First-principles data

We ran r2SCAN on ordered Cs₀.₅K₀.₅Br (Fm3̄m) (remark: without LO-TO splitting) and found that its highest-frequency Γ mode without LO–TO splitting is 82 1/cm.